HfNi4Ag in F-43m / r²SCAN / imaginary part of the interband dielectric function at 0.5 eV 56 / imaginary part of the interband dielectric function at 0.75 eV 90 / imaginary part of the interband dielectric function at 1 eV 49 / imaginary part of the interband dielectric function at 1.25 eV 42 / imaginary part of the interband dielectric function at 1.5 eV 37 / imaginary part of the interband dielectric function at 2 eV 20
Ba2Ag3AlSn4 in P-4m2 / r²SCAN / imaginary part of the interband dielectric function at 3 eV 14 / imaginary part of the interband dielectric function at 5 eV 5.6
RuPtGaAl in F-43m / r²SCAN / imaginary part of the interband dielectric function at 3 eV 9.3 / imaginary part of the interband dielectric function at 5 eV 7.9
Ti2Nb6Sn in C2/m / r²SCAN / imaginary part of the interband dielectric function at 3 eV 18 / imaginary part of the interband dielectric function at 5 eV 13